{"formula": "(100)-oriented Zr4N3 surface", "sg": "I4/mmm, tetragonal", "case": "film 4.5 angstroms in thickness", "xc": "DFT-r2SCAN", "surface energy [J/m²]": 1.6}
{"formula": "ordered Hf0.625Ti0.375C", "sg": "P1, triclinic", "case": "V_{Ti}^{0} defect (site 1 of 3), 48 atoms per supercell, pure elements as reference", "xc": "r2SCAN+SOC", "remark": "doubtful: it includes the strain energy of another functional's geometry", "formation energy [eV]": 9.6}
{"formula": "ScAsSe", "sg": "Pnma", "xc": "DFT-HSE06", "calculated widest gap near the Fermi level [eV]": 0.412, "calculated gap between filled and empty levels [eV]": 0.412}
{"formula": "rock salt ZnO", "sg": "Fm-3m, cubic", "case": "Na_{Zn} defect, 1 out of 27", "xc": "PBE0-1/3", "calculated gap between filled and empty levels [eV]": 0.000, "largest spin moment on one atom [μB]": 0.119}
{"formula": "Pd2MoGe3", "sg": "Pmc21, orthorhombic", "xc": "DFT-PBEsol", "density of states within about 0.4 eV of the Fermi level [states/eV per atom]": 0.302, "shear modulus (Hill average) [GPa]": 78.06, "Young's modulus (Hill average) [GPa]": 203.1, "Poisson's ratio (Hill average)": 0.301, "longitudinal speed of sound in a polycrystal [km/s]": 5.400, "transverse speed of sound in a polycrystal [km/s]": 2.882}
{"formula": "HfTiNb6", "sg": "Cmmm", "xc": "SCAN+rVV10", "density of states within about 0.4 eV of the Fermi level [states/eV per atom]": 1.488}
{"formula": "W2FeLiO8", "sg": "C2/c, monoclinic", "case": "V_{O}^{0} defect (site 3 of 4), supercell of 48 atoms", "xc": "DFT-PBEsol", "remark": "not the ground state", "calculated widest gap near the Fermi level [eV]": 0.529, "calculated gap between filled and empty levels [eV]": 0.000}
{"formula": "NaSrGaF6", "sg": "P312", "case": "O substituting for F, 5.56% O", "xc": "DFT-HSE06", "calculated widest gap near the Fermi level [eV]": 3.963, "calculated gap between filled and empty levels [eV]": 3.963, "net spin moment of the cell [μB]": 1, "largest spin moment on one atom [μB]": 0.842}
{"formula": "CaIrGa3", "sg": "I4mm", "case": "(100) surface, 8.4 Å film", "xc": "r2SCAN+SOC", "work function [eV]": 3.6}
{"formula": "(100)-oriented Ga2BN3 surface", "sg": "Imm2, orthorhombic", "case": "film 7.4 angstroms in thickness", "xc": "DFT-HSE06", "calculated smallest direct gap [eV]": 3.130}
{"formula": "Pd5Au2Zn2", "sg": "C2/m", "case": "(010) surface, 4.0 Å film", "xc": "SG4", "remark": "doubtful: it includes the strain energy of another functional's geometry", "surface energy [J/m²]": 1.7}
{"formula": "SrAg2Zn", "sg": "R3m", "case": "(11-20) surface, 4.5 Å film", "xc": "r2SCAN+rVV10", "work function [eV]": 3.5}